Calculated properties

* amorphous SiO$_2$ surface with 1.4 free OH/nm², etch step (*O)3SiF + H2O(g) → (*O)2SiF(OH) + *OH (H2O breaking the Si-O back bond), at the Si atom initially bonded to one F (1.58 Å) and three O (1.62, 1.64, 1.66 Å), 1.66 Å bond cleaved, 1.45 nm² surface cell: RPBE//r²SCAN+rVV10 (remark: r2SCAN+rVV10 missed its lab check on barriers; a higher saddle may lie on the way; one patch of a glass that a learned potential made; one site of one small amorphous model; the surface is metastable, as it has a lower form) reaction barrier measured from the adsorbed initial state 0.70 eV, saddle-point energy relative to the separated-reactant asymptote 0.63 eV, ΔE‡_rev 1.65 eV